Computed values

DFT (r2SCAN) gives AgPdZr<sub>4</sub> [P4/mmm] a density of states within about 0.2 eV of the Fermi level of 0.494 states/eV per atom, a Drude plasma energy (mean over directions) of 3.796 eV, a Drude plasma energy (in the basal plane) of 4.073 eV, a Drude plasma energy (along c) of 3.168 eV, a resistivity times mean free path, ρλ (mean over directions) of 18.12 10⁻¹⁶ Ω m² and a resistivity times mean free path, ρλ (in the basal plane) of 15.24 10⁻¹⁶ Ω m².

LDA (VWN) gives Hf5ZrO3 [P31m] a density of states within about 0.2 eV of the Fermi level of 0.258 states/eV per atom.

SCAN gives Ta2WCO2 [Amm2] a density of states within about 0.2 eV of the Fermi level of 0.494 states/eV per atom.

DFT (PBEsol) predicts that Ge<sub>4</sub>VW [C2/m] has a density of states within about 0.2 eV of the Fermi level of 0.377 states/eV per atom, a shear modulus (Hill average) of 134.1 GPa, a Young's modulus (Hill average) of 318.2 GPa, a Poisson's ratio (Hill average) of 0.187, a longitudinal speed of sound in a polycrystal of 5.910 km/s and a transverse speed of sound in a polycrystal of 3.668 km/s.

hybrid DFT (HSE06) gives N<sub>4</sub>Ta<sub>2</sub>TiV [P4mm] a density of states within about 0.2 eV of the Fermi level of 0.395 states/eV per atom.

HSEsol gives NbRu4Zn2Ge [P4/mmm] a density of states within about 0.2 eV of the Fermi level of 0.470 states/eV per atom.

BEEF-vdW predicts that Au<sub>3</sub>Ta<sub>2</sub> [P4/nmm] has a density of states within about 0.2 eV of the Fermi level of 0.704 states/eV per atom.

hybrid DFT (HSE06) predicts that Mo4Pt [R-3m] has a density of states within about 0.2 eV of the Fermi level of 0.597 states/eV per atom.

r2SCAN+SOC gives Ag<sub>2</sub>Al<sub>2</sub>Mg [C2/m] a density of states within about 0.2 eV of the Fermi level of 0.249 states/eV per atom.

PBEsol+SOC gives LaY2ZrO [P4/mmm] a density of states within about 0.2 eV of the Fermi level of 1.065 states/eV per atom.

GAM predicts that MgTa<sub>3</sub> [P4/mmm] has a density of states within about 0.2 eV of the Fermi level of 0.764 states/eV per atom, a mean Fermi velocity of 3.674 10⁵ m/s, a shear modulus (Hill average) of 81.44 GPa, a Young's modulus (Hill average) of 204.9 GPa, an elastic constant C11 of 223.2 GPa and an elastic constant C12 of 129.7 GPa.

MS-B86bl gives AgY<sub>2</sub> [P4/mmm] a density of states within about 0.2 eV of the Fermi level of 1.065 states/eV per atom.

SCAN gives Co<sub>2</sub>Ge<sub>4</sub>MnRuSc<sub>2</sub> [C222] (remark: not the ground state) a density of states within about 0.2 eV of the Fermi level of 0.502 states/eV per atom, a spin polarisation near the Fermi level of 11.78 % and a largest spin moment on one atom of 3.331 μB.

DFT (r2SCAN) predicts that CuGaRhTi [F-43m] (+2.4% (111) biaxial strain) has a density of states within about 0.2 eV of the Fermi level of 0.760 states/eV per atom, a mean Fermi velocity of 3.001 10⁵ m/s, an energy relative to the unstrained cell of 14.88 meV/atom and a mean in-plane stress, positive in tension of 6.897 GPa.

TM gives AgAu<sub>2</sub>Ga<sub>2</sub>Sc [P-3m1] a density of states within about 0.2 eV of the Fermi level of 0.484 states/eV per atom.

AM05 gives Ba2Cd3Ge [R-3m] a density of states within about 0.2 eV of the Fermi level of 0.665 states/eV per atom.

DFT (r2SCAN) predicts that CdCo<sub>3</sub>O<sub>4</sub> [R3m] (remark: not the ground state; doubtful: the average over energy may be far from the value at the Fermi level itself, and can even change the other way) has a density of states within about 0.2 eV of the Fermi level of 0.537 states/eV per atom and a spin polarisation near the Fermi level of -89.46 %.

hybrid DFT (HSE06) gives rock-salt zinc telluride a density of states within about 0.2 eV of the Fermi level of 0.387 states/eV per atom.

DFT-LDA predicts that AuPdRhZr [Pmmm] (ε_[010] = +0.8%, uniaxial) has a density of states within about 0.2 eV of the Fermi level of 0.209 states/eV per atom and a mean Fermi velocity of 3.492 10⁵ m/s.

vdW-DF3-opt1 predicts that NiAs-type titanium monoarsenide (P = 2 GPa) has a density of states within about 0.2 eV of the Fermi level of 0.796 states/eV per atom and a mean Fermi velocity of 3.012 10⁵ m/s.

DFT (PBEsol) gives Au<sub>2</sub>Cu<sub>2</sub>Sn [I4mm] a density of states within about 0.2 eV of the Fermi level of 0.244 states/eV per atom.

DFT-LDA predicts that PtNiGe2Si2 [R-3m] (+2.4% uniaxial strain along [0001]) has a density of states within about 0.2 eV of the Fermi level of 0.352 states/eV per atom.

WC gives FeInMn<sub>2</sub> [P4/mmm] a density of states within about 0.2 eV of the Fermi level of 1.037 states/eV per atom, a mean Fermi velocity of 2.286 10⁵ m/s, a spin polarisation near the Fermi level of 18.60 % and a largest spin moment on one atom of 2.649 μB.

TM predicts that Au<sub>5</sub>Cd [P-62m] has a density of states within about 0.2 eV of the Fermi level of 0.280 states/eV per atom.